Crystal  Symmetry  Case  Theory  Remark  Result
hexagonal gallium mononitride  -  Re substituting for Ga, charge +1, spin 1/2, about Cs symmetry, nucleus: N with 1 Re at 1.93 Å and 3 Ga at 1.98 to 2.00 Å, 1.93 Å from the atom with the most spin, mean of 2 alike  HSE06 hybrid DFT  -  ¹⁴N HFC principal value Aii (lowest in magnitude) 3.05 MHz; nitrogen-14 hyperfine interaction tensor eigenvalue with the middle absolute value -4.38 MHz; ¹⁴N HFC tensor principal value of greatest magnitude -5.08 MHz; part of the ¹⁴N hyperfine constant a_iso due to core-electron spin polarization -1.40 MHz
AlN(0001) surface precovered with 3/4 ML OH and 1/4 ML H2O atop Al, with 4.0 HCl per nm² then adsorbed  -  removal of one surface atom as NH3(g), periodic surface cell, 1.00 nm² in area  RPBE//r2SCAN+rVV10  not checked against measurements; a rebuilt layer, which a real surface needn't reach; an upper bound; the polar slab has an unscreened field; the starting surface has a lower form  ΔE_removal at the most favorable site found, with any ligands drawn from the surface 1.51 eV
pristine rutile GeO2(110) after substitution of 2 F for each of 5.6 O/nm²  -  reaction O(surface) + F2(g) → 2 F(surface) + 1/2 O2(g), periodic surface cell, 1.07 nm² in area  HSE06//r2SCAN+rVV10  not checked against measurements; sensitive to the slab's thickness  average reaction energy from zero to this coverage -4.16 eV
monoclinic hafnium(IV) oxide  -  defect pair of an interstitial Li atom and Ba substituting for Hf, charge -1, atom: O with 1 Li at 1.89 Å, 2 Hf at 1.95 to 2.06 Å and 1 Ba at 2.40 Å, 1.9 Å from the defect  r2SCAN meta-GGA  -  ground-state partial charge on oxygen from Bader analysis -1.33 e; change in O Bader charge relative to the perfect crystal -0.04 e
clean anatase TiO2(101)  -  O atom (bonded to C) of intact adsorbed CO, 0.86 nm⁻² coverage  r2SCAN on r2SCAN+rVV10 geometries  -  Bader effective charge of oxygen in the ground state -1.11 e
amorphous Ga-Zn-O with Ga:Zn = 1:1  -  Zn atom (bonded to 4 O and 1 H; to 5 O without the defect; 1.78 Å from the defect) at an O vacancy holding one H (charge +1; as H on metal; the missing O was bonded to 1 Ga and 3 Zn; nearest metals Zn at 1.7 Å, Zn at 2.0 Å, Ga at 2.1 Å, Zn at 2.9 Å and Ga at 3.4 Å)  HSE06 on r2SCAN geometries  such values missed their lab check; a learned potential made the glass  QCC C_Q for Zn-67 -17.6 MHz
amorphous In-Ga-O with In:Ga = 1:5  -  O atom (bonded to 1 In and 2 Ga; 2.77 Å from the defect) at an O vacancy (charge +2; the missing O was bonded to 1 In and 2 Ga; nearest metals Ga at 2.5 Å, In at 2.7 Å, In at 3.4 Å, Ga at 3.6 Å and Ga at 3.7 Å)  LAK on r2SCAN geometries  such values missed their lab check; a learned potential made the glass; includes a lasting rearrangement of the glass  ¹⁷O quadrupolar coupling constant C_Q 5.92 MHz
theta-aluminum(III) oxide  -  defect pair of F substituting for O and F substituting for O, charge +1, spin 1/2, on the O site with 3 Al at a mean 1.83 Å and the O site with 3 Al at a mean 1.79 Å, about C1 symmetry, nucleus: Al with 3 O at 1.75 to 1.80 Å and 1 F at 1.98 Å, 2.71 Å from the atom with the most spin  r2SCAN on HSE06 geometries  this charge is never the stable one; the isotropic part lacks core polarization  isotropic hyperfine parameter a for ²⁷Al 360 MHz; b(²⁷Al) = (A∥ − A_iso)/2 22.0 MHz
CH3CH2CH2C on Co/Si-terminated CoSi2(110)  -  -  optB88-vdW//rev-vdW-DF2  the same calculation in rev-vdW-DF2 missed its lab check  E_form using CH4 gas and H2 gas as references 2.72 eV
initially unpassivated In0.5Ga0.5As(110) with chlorine adsorbed to an areal density of 8.2 atoms/nm²  -  periodic surface cell, 1.46 nm² in area  r2SCAN+rVV10  a rebuilt layer, which a real surface needn't reach; from a provisional projection; the alloy is an ordered stand-in  ⟨ICOHP⟩ of Cl–Ga bonds, added Cl bound to 1 Ga -6.60 eV; avg. Cl-Ga bond order from ICOBI, added Cl on 1 Ga 0.89
a 5-atom Re cluster on monolayer MoSe2  -  lowest heaped or upright form  r2SCAN+rVV10  -  closest Re···Re contact within the cluster 2.27 angstrom; closest contact with a surface Se atom 2.40 angstrom; net atomic charge summed over the cluster, Bader method 0.98 e; Hirshfeld net spin population N↑ − N↓ of the cluster 0.5 μB; cluster–substrate binding energy excluding the relaxation of the detached cluster (positive = bound) 5.41 eV
clean (110) facet of NiAl  -  ordered monolayer of the thiol C6HF5S (R-SH → RS* + ½ H2, R = pentafluorophenyl), molecular coverage 4.33 nm⁻², 2 per periodic cell  r2SCAN+rVV10 on rev-vdW-DF2 geometries  this kind of calculation missed its lab check; such changes were mostly too negative  coating-induced work function change -0.12 eV
carborundum  No. 186  copper on the silicon sublattice at a threading edge dislocation with b = 1/3⟨11-20⟩, 4H crystal, dislocation running along [0001], b = 1/3⟨11-20⟩, plane of glide (1-100), energetically preferred core of those found, line coverage of one defect per 10.1 Å  HSE06 on r2SCAN geometries  the same calculation in r2SCAN missed its lab check in Si; may not be converged with the cell's size; a better reconstructed core would probably bind less  binding energy to the dislocation in charge state -1 (positive = attractive) 3.05 eV; binding energy to the dislocation in charge state 0 (positive = attractive) 2.97 eV
amorphous mixed oxide of indium, gallium and zinc in the atomic proportions 10:1:1  -  O atom (bonded to 3 In; 3.34 Å from the defect) at interstitial H (charge +1; as a hydroxyl; nearest metals In at 2.6 Å, Ga at 2.7 Å, In at 2.7 Å, In at 3.3 Å and In at 3.4 Å)  r2SCAN meta-GGA  not checked against measurements; a learned potential made the glass; includes a lasting rearrangement of the glass; without the cell's charged background, about 0.2 eV higher per unit of positive charge; with the core hole its sign may differ  ΔEB(O 1s, initial state) with respect to the pristine-film O average -0.18 eV; defect-induced initial-state shift in the O 1s binding energy of the same atom -0.02 eV
amorphous-phase HfSiO4  -  reaction Si-O + CH3OH → Si-OCH3 + H-O of one molecule with one Si-O bond, attack on Si in one SiO4 unit, breaking a representative 1.63 Å bond to the O that bridges 1 Si and 1 Hf at 137°  r2SCAN on r2SCAN+rVV10 geometries  barely checked against measurements; a learned potential made the glass; other bonds change too; probably about 0.2 eV too low, to judge by coupled cluster on molecules; the search is unsure in glasses with a metal; the highest of 2 saddles; the attacked bond doesn't fully break; a higher saddle may lie on the way  relative TS energy ΔETS (w.r.t. the gas-phase reactant and guest-free glass) 2.47 eV
Si3N4 on (001)-oriented Si  -  Si atom (bonded to 4 N at 1.72 to 1.78 Å; 2.7 Å from the defect's centre; 3.8 Å into the amorphous Si3N4 from the interface) at an N vacancy (charge +1; 1.6 Å into the amorphous Si3N4 from the interface) in a stack  r2SCAN ΔSCF on HSE06 geometries  atoms' shifts narrowly missed their lab check; one small model of the interface; the frozen core made Si's shifts 12% too large in test molecules; includes this model's interface dipole  binding-energy shift of the Si 2p photoemission line from its mean position in the defect-free Si interior 3.06 eV
wurtzite ZnO  P63mc  Os on Zn's site, net spin 1 μB at charge +3 and 0 μB at charge +2  r2SCAN meta-GGA  the carrier changes its orbital on the way; such barriers missed their lab check, and real ones can be far lower  Marcus barrier height for electron trapping at the defect with charge +3 0.03 eV; classical hole capture barrier at charge +2 from the configuration coordinate diagram 0.07 eV; Marcus hole-capture barrier, q = +2 0.06 eV
metathesis reaction HfCl4 + Ga(CH3)3 → Hf(CH3)Cl3 + Ga(CH3)2Cl in the gas phase  -  -  collision-limit rate theory on PW6B95-D3(BJ)//ωB97X-D3(BJ)  not checked against measurements; no saddle was found, and the real rate may be far lower  log10 k∞ at 100 °C (upper limit, k∞ in cm³ molecule⁻¹ s⁻¹) -13.4; log10 k∞ at 200 °C (upper limit, k∞ in cm³ molecule⁻¹ s⁻¹) -12.3; log10 k∞ at 300 °C (upper limit, k∞ in cm³ molecule⁻¹ s⁻¹) -11.5; log10 k∞ at 400 °C (upper limit, k∞ in cm³ molecule⁻¹ s⁻¹) -11.0
Na atom dissolved interstitially in amorphous Ta4N  -  relaxation started from the biggest holes in the network, averaged over sites  r2SCAN meta-GGA  a learned potential made the glass  QTAIM charge of Na at the equilibrium position 0.70 e; Bader volume of Na at its equilibrium site 6.7 Å^3; magnetic moment of Na at rest 0 μB; distance from Na to its nearest neighbor at rest 2.47 angstrom
La2O3 (bulk)  P-3m1  etch reaction 1/2 La2O3(s) + 3 CH3COOH(g) → La(CH3COO)3(g) + 1.5 H2O(g)  rev-vdW-DF2//r2SCAN+rVV10  only r2SCAN+rVV10 has a lab check's verdict  energy of the overall reaction per atom removed 0.05 eV
β-Si3N4(0001) surface with 6.0 NH2/nm² and 6.0 NH/nm²  -  reaction N-H* + Ge(OEt)4 → N-Ge(OEt)3* + EtOH (first ligand exchange), simulation box cross-sectional area: 1.50 nm2  r2SCAN+rVV10  -  theoretical pre-reaction bandgap of the thin slab with surface states included 3.70 eV; theoretical HOMO–LUMO gap of the thin slab at the TS (including surface states) 3.78 eV; theoretical thin-slab Eg including surface states after reaction and desorption of any gaseous byproduct 3.71 eV
the gas-phase protolysis Rh(hfac)(CO)2 + CH3OH → Rh(CH3O)(CO)2 + Hhfac  -  Hhfac: hexafluoroacetylacetone (enol), hfac: hexafluoroacetylacetonate  PW6B95-D3(BJ)//ωB97X-D3(BJ)  the same calculation in ωB97M-V missed its lab check on transition metals' reaction enthalpies  reaction enthalpy ΔHr (298 K) 160.9 kJ/mol
gas-phase protolysis Ta((CH3)3CN)(N(CH3)2)3 + HCOOH → Ta((CH3)3CN)(N(CH3)2)2(HCOO) + HN(CH3)2  -  -  ωB97M-V//ωB97X-D3(BJ)  this method missed its lab check on transition metals' reaction enthalpies  reaction enthalpy ΔHr (298 K) -83.8 kJ/mol; molar Gibbs energy change on reaction at 100 °C and a pressure of 1 bar -83.0 kJ/mol; molar Gibbs energy change on reaction at 200 °C and a pressure of 1 bar -83.1 kJ/mol; molar Gibbs energy change on reaction at 300 °C and a pressure of 1 bar -83.2 kJ/mol; molar Gibbs energy change on reaction at 400 °C and a pressure of 1 bar -83.3 kJ/mol
diamond cubic elemental silicon  No. 227  substitutional Ba, q = +1, spin 1/2, with off-center relaxation of Ba, defects at 1×10²⁶ m⁻³, phonon-electron scattering omitted  HSE06 (partly with r2SCAN force constants) + T-matrix and Boltzmann transport  the same calculation in r2SCAN missed its lab check on dopants that give free carriers; leaves out scattering by the defect's spin or reorientation; from a small supercell, whose images affect the defect strongly; rough, as an atom is too loosely held to be harmonic  κL at 200 K 44.1 W/m-K; κL at 400 K 32.8 W/m-K; κL at 600 K 26.4 W/m-K